{"compound": "monoclinic B1 Na1 O3 Zn1", "space_group": "C2/c, #15", "method": "SevenNet-l3i5+D3(BJ) (machine-learned potential)", "lowest zone-center optical phonon frequency (negative if imaginary) [1/cm]": -52.97}
{"compound": "2H-CuGaO2", "space_group": "P63/mmc, #194", "method": "DFT (LDA)", "lowest zone-center optical phonon frequency (negative if imaginary) [1/cm]": 51.06, "mean clamped-ion dielectric constant": 5.867, "long-wavelength refractive index n_∞ averaged over polarisation directions": 2.422}
{"compound": "rhombohedral intermetallic Ir3Cu3Al2", "space_group": "R-3m, #166", "method": "PET-OMat-S (machine-learned potential)", "lowest zone-center optical phonon frequency (negative if imaginary) [1/cm]": -46.48}
{"compound": "orthorhombic intermetallic CoNiSn2", "space_group": "Pnnm, #58", "method": "PET-OMat-S (machine-learned potential)", "lowest zone-center optical phonon frequency (negative if imaginary) [1/cm]": 61.00}
{"compound": "wurtzite InSb", "space_group": "P63mc, #186", "method": "WC", "lowest zone-center optical phonon frequency (negative if imaginary) [1/cm]": 28.31}
{"compound": "tetragonal PbSnO2 (lead tin oxide)", "space_group": "P4mm, #99", "system": "under uniaxial strain of +2% in the [001] direction", "method": "SevenNet-l3i5+D3(BJ) (machine-learned potential)", "lowest zone-center optical phonon frequency (negative if imaginary) [1/cm]": 94.04}
{"compound": "cubic HfO2", "space_group": "Fm-3m, #225", "measured": "HfO2 (phase not stated): electronic permittivity 4 (refractive index squared)", "method": "DFT (PBEsol)", "lowest zone-center optical phonon frequency (negative if imaginary) [1/cm]": 237.8, "mean clamped-ion dielectric constant": 5.229}
{"compound": "Cd3SSeTe", "space_group": "P3m1", "method": "PET-OMAD-S (machine-learned potential)", "lowest zone-center optical phonon frequency (negative if imaginary) [1/cm]": 27.14}
{"compound": "cubic C4 Si3 Sn1", "space_group": "P-43m, #215", "method": "DFT (PBEsol)", "lowest zone-center optical phonon frequency (negative if imaginary) [1/cm]": 217.4, "mean clamped-ion dielectric constant": 8.017, "long-wavelength refractive index n_∞ averaged over polarisation directions": 2.831, "refractive index difference n_e − n_o": 0.000}
{"compound": "tetragonal Hf2 N4 Si1", "space_group": "I-42d, #122", "method": "PET-MAD-S 1.6 (machine-learned potential)", "lowest zone-center optical phonon frequency (negative if imaginary) [1/cm]": 100.4}
{"compound": "8H-ZnS", "measured": "ZnS (phase not stated): electronic permittivity 5.2; ZnS (wurtzite, P63mc): size of the birefringence 0.004 (single crystal, at 1400 nm); ZnS (zincblende, F-43m): refractive index 2.36 (single crystal, n0)", "method": "DFT (r2SCAN)", "lowest zone-center optical phonon frequency (negative if imaginary) [1/cm]": 33.79, "mean clamped-ion dielectric constant": 5.424, "long-wavelength refractive index n_∞ averaged over polarisation directions": 2.329, "refractive index difference n_e − n_o": 0.006}
{"compound": "orthorhombic Cu2 Ge1 Mg2 O8 Si1", "space_group": "Imm2, #44", "method": "MACE-MPA-0 (machine-learned potential)", "lowest zone-center optical phonon frequency (negative if imaginary) [1/cm]": 96.55}